Calculated properties

With PBEsol, we obtain for a V_O defect in the TiN(001)–a-Al2O3–TiN(001) sandwich (site coordinated to 2 Al and 1 Ti, 2.0 Å from the electrode's surface plane at interface 2, 8.6×10¹³ cm⁻²) (remark: one site in one model; not checked against measurements) a scavenging energy to move this site's O into the electrode (negative if favourable) (on an inner site of the electrode's N, which is pushed towards the interface or into it) of 5.32 eV.